Ba2BiInO6 (Fm-3m, No. 225), (100) facet, top layer BiInO4, then Ba2O2 by DFT-r2SCAN => work function 5.6 eV